Simulation summary

formula, symmetry, system, method, remark, magnetization M [μ_B/atom]
CrNi3, Pmmm, +0.5% biaxial strain in the (001) plane, optB86b-vdW, -, 0.0
MoSn2S4Se2, C2/m, +2% biaxial strain in the (001) plane, r2SCAN+rVV10, -, 0.2
Na2FeH4, I4/mmm, -, GGA-PBEsol, doubtful, 0.1
W2VSnS8, Imm2, -1.5% biaxial strain in the (010) plane, BEEF-vdW, -, 0.1
Cu2MoCl6, R3, -, rev-vdW-DF2, -, 0.2
CoIr4Zn, P4/mmm, -, r2SCAN meta-GGA, -, 0.3
Fe2CoPt2Ni3, Pmmm, -, GGA-PBEsol, -, 1.3
VFeCoAg, Pmmm, -, r2SCAN meta-GGA, doubtful: it relaxed to a cell whose proportions differ from the given one's by over 8%, 0.4